rev-vdW-DF2 with spin-orbit coupling run on antiparallel bilayer of BN in Ab Cb stacking, stacking written from the bottom layer up, anion sites capitalized (remark: not checked against measurements) finished: VBM relative to the vacuum level above (at 0.98 of the way from Γ to K) = -6.014 eV, VBM weight on layer 1 from the bottom = 50 %, VBM weight on layer 2 from the bottom = 50 %, CB edge position (K point) vs. top vacuum level = -1.906 eV, layer-resolved CBM weight (layer 1, numbered bottom to top) = 50 %, layer-resolved CBM weight (layer 2, numbered bottom to top) = 50 %
r²SCAN+rVV10 run on AbA-BcB-CbC-AcA-stacked 4-layer MoS2, stacking written from the bottom layer up, anion sites capitalized (remark: not checked against measurements) finished: Γ-point valence band edge referenced to the upper vacuum level = -5.502 eV, VBM weight on layer 1 from the bottom = 9 %, VBM weight on layer 2 from the bottom = 41 %, VBM weight on layer 3 from the bottom = 41 %, VBM weight on layer 4 from the bottom = 9 %, CB edge position (K point) vs. top vacuum level = -4.383 eV
optB86b-vdW run on 5-layer stack of WSe2 in AbA BcB CaC AbA BaB stacking, stacking written from the bottom layer up, anion sites capitalized (remark: not checked against measurements) finished: valence band maximum with respect to the top-surface vacuum level = -5.087 eV, E_CBM − E_vac (top side) = -4.032 eV
r2SCAN meta-GGA run on monolayer α-In2Se3, biaxial strain of -1%, optimized from a polar starting geometry, lower metal four-coordinate and upper metal six-coordinate (remark: not checked against measurements) finished: valence band maximum with respect to the top-surface vacuum level = -6.655 eV, E_CBM − E_vac (top side) = -5.424 eV
DFT-LDA run on 6-layer MoSe2 with AbA BcB AbA BcB AbA BcB stacking, stacking written from the bottom layer up, anion sites capitalized (remark: not checked against measurements) finished: valence band maximum with respect to the top-surface vacuum level = -5.202 eV, E_CBM − E_vac (top side) = -4.402 eV
r²SCAN+rVV10 run on stack of MoS2, WS2 and WS2 (bottom to top) in AbA CaC BcB stacking, stacking written from the bottom layer up, anion sites capitalized, lattice mismatch fully accommodated by strain (remark: not checked against measurements) finished: Γ-point valence band edge referenced to the upper vacuum level = -5.370 eV, VBM weight on layer 1 from the bottom = 18 %, VBM weight on layer 2 from the bottom = 61 %, VBM weight on layer 3 from the bottom = 21 %, CB edge position (K point) vs. top vacuum level = -4.254 eV, layer-resolved CBM weight (layer 1, numbered bottom to top) = 100 %
optB86b-vdW run on 1L-WSe2 on polar 1L-In2S3 (α-In2Se3 type), 2×2 overlayer on a (√3×√3)R30° polar substrate strained to fit, tetrahedral side up, substrate P↑ (toward WSe2) (remark: not checked against measurements) finished: valence band maximum with respect to the top-surface vacuum level = -5.273 eV, E_CBM − E_vac (top side) = -4.236 eV
rev-vdW-DF2 with spin-orbit coupling run on bilayer of WSSe (S-W-Se from the bottom) on MoSSe (Se-Mo-S from the bottom) in AbA BcB stacking, stacking written from the bottom layer up, anion sites capitalized, lattice mismatch fully accommodated by strain (remark: not checked against measurements) finished: Γ-point valence band edge referenced to the upper vacuum level = -4.801 eV, VBM weight on layer 1 from the bottom = 42 %, VBM weight on layer 2 from the bottom = 58 %, CB edge position (K point) vs. top vacuum level = -3.923 eV, layer-resolved CBM weight (layer 1, numbered bottom to top) = 100 %, layer-resolved CBM weight (layer 2, numbered bottom to top) = 0.00 %